Simulation summary

According to GGA-PBEsol, oxygen substituting for nitrogen (site 2 of 2) in beta-Si₃N₄ [P6₃/m, #176] (3.12% O) (remark: doubtful) has a total spin magnetic moment of the cell of 0.035 μ_B and a maximum site-projected spin moment of 0.001 μ_B. At the r2SCAN+D3(BJ) level, Cd substituting for In (next to 1 In and 3 Se) in In2SeS [P-6m2] (1 in 16) (remark: doubtful: the moment doesn't fit the electron count, so bands are partly filled on this k-mesh) shows a total spin magnetic moment of the cell of 0.556 μ_B and a maximum site-projected spin moment of 0.034 μ_B. According to GGA-PBE, bismuth substituting for sulfur (next to 3 W) in trigonal WMoS₂Se₂ [P3m1, #156] (under +1.5% of biaxial strain in the (0001) plane, 1 in 8) (remark: doubtful: the moment doesn't fit the electron count, so bands are partly filled on this k-mesh) has a total spin magnetic moment of the cell of 0.849 μ_B and a maximum site-projected spin moment of 0.106 μ_B. According to r²SCAN, a neutral vacant hafnium site in orthorhombic ordered Hf₀.₅Ti₀.₅O₂ [P2₁2₁2, #18] (24-atom cell) has a total spin magnetic moment of the cell of 4 μ_B and a maximum site-projected spin moment of 0.665 μ_B. According to GGA-PBE, a neutral vacant aluminum site (site 2 of 2) in trigonal InAl₂P₃ [P3m1, #156] (24-atom cell) (remark: doubtful: the moment doesn't fit the electron count, so bands are partly filled on this k-mesh) has a total spin magnetic moment of the cell of 1.111 μ_B and a maximum site-projected spin moment of 0.159 μ_B. According to GGA-PBEsol, a neutral vacant magnesium site (site 1 of 3) in orthorhombic Mg₂ZnO₃ [Pmmm, #47] (48-atom cell) has a total spin magnetic moment of the cell of 0.019 μ_B and a maximum site-projected spin moment of 0.001 μ_B. At the PBE+D3(BJ) level, Nb substituting for Mo (site 4 of 4) in Mo4SSe7 [P3m1] (8.33% Nb) (remark: doubtful) shows a total spin magnetic moment of the cell of 0.168 μ_B and a maximum site-projected spin moment of 0.038 μ_B. At the HSE03 level, Si substituting for P in In2PN [P-4m2] (1 in 8) (remark: doubtful) shows a total spin magnetic moment of the cell of 0.250 μ_B and a maximum site-projected spin moment of 0.044 μ_B. According to WC, neutral interstitial copper in orthorhombic ordered Hf₀.₂₅Zr₀.₇₅O₂ [Pmm2, #25] (24-atom cell) has a total spin magnetic moment of the cell of 0.998 μ_B and a maximum site-projected spin moment of 0.114 μ_B. At the GGA-PBEsol level, phosphorus substituting for sulfur (next to 1 Cd and 3 Mg) in trigonal Cd₂MgS₃ [P3m1, #156] (1 in 12) shows a total spin magnetic moment of the cell of 0.994 μ_B and a maximum site-projected spin moment of 0.249 μ_B. At the GGA-PBEsol level, trigonal Sc₉Al₉S₂N₁₆ [P31m, #157] (far pair) (remark: doubtful) shows a total spin magnetic moment of the cell of 0.415 μ_B and a maximum site-projected spin moment of 0.107 μ_B. At the GGA-PBEsol level, the neutral sulfur self-interstitial in β-HgS [F4̄3m, #216] (32-atom cell) (remark: doubtful) shows a total spin magnetic moment of the cell of 0.247 μ_B and a maximum site-projected spin moment of 0.048 μ_B.